Computed values

When an O atom (bonded to 1 H at 1.00 Å, 1 Ga at 1.86 Å and 2 Zn at 2.13 to 2.28 Å; bonded to the added H; 6.8 Å into the amorphous InGaZnO4 from the interface) at W on Ga's site with added H (charge +4; 6.8 Å into the amorphous InGaZnO4 from the interface) in a stack of amorphous SiO2 on amorphous InGaZnO4 is calculated with r2SCAN ΔSCF on HSE06 geometries (remark: atoms' shifts narrowly missed their lab check; one small model of the interface; includes a wider rearrangement of the stack; an unsure alignment), the core-level O 1s binding-energy shift (relative to the same atom without the defect) is 2.49 eV.
We ran PBEsol ΔSCF on HSE06+D3(BJ) geometries on an O atom (bonded to 2 Hf at 1.93 to 1.98 Å with an angle of 109°; 3.0 Å from the defect's centre; 1.2 Å into the amorphous HfO2 from the interface) at an O dangling bond (backed by one Hf) with Cl in place of the O (charge 0; 1.2 Å into the amorphous HfO2 from the interface) in a stack of amorphous HfO2 on monolayer WSe2 (remark: atoms' shifts narrowly missed their lab check; one small model of the interface) and found that its core-level O 1s binding-energy shift (relative to the same atom without the defect) is -0.24 eV, its initial-state part of the O 1s shift (relative to the same atom without the defect) is -0.21 eV and its final-state (screening) part of the O 1s shift (relative to the same atom without the defect) is -0.03 eV.